First-principles data

diniobium carbide (Nb2C) (P-3m1), (10-10) in-plane biaxial strain of +0.8% / DFT-PBEsol / lowest optical phonon at the zone centre (negative if imaginary): 157.7 cm⁻¹
Hf2Nb4CN5 (P3m1) / PET-MAD-S 1.6 (machine-learned potential) / lowest optical phonon at the zone centre (negative if imaginary): 75.82 cm⁻¹
GaB2P3 (P3m1), at 4 GPa / DFT (r2SCAN) / lowest optical phonon at the zone centre (negative if imaginary): 112.4 cm⁻¹
Sc4PAsBi2 (P2/m), applied [010]–[001] shear of +5.4% / DFT (r2SCAN) / lowest optical phonon at the zone centre (negative if imaginary): 69.40 cm⁻¹
TaGa (Cmcm) / DFT-PBEsol / lowest optical phonon at the zone centre (negative if imaginary): 78.95 cm⁻¹
Al3BN2P2 (P-4m2), at 8 GPa / DFT-PBEsol / lowest optical phonon at the zone centre (negative if imaginary): 134.1 cm⁻¹
MgCd4O5 (I-4) / MACE-MPA-0 (machine-learned potential) / lowest optical phonon at the zone centre (negative if imaginary): 80.17 cm⁻¹
cadmium hafnate (CdHfO3) (R-3) / DFT-PBEsol / lowest optical phonon at the zone centre (negative if imaginary): 102.4 cm⁻¹ / mean electronic relative permittivity: 4.755 / long-wavelength refractive index (mean over directions): 2.181 / birefringence (extraordinary less ordinary index): -0.084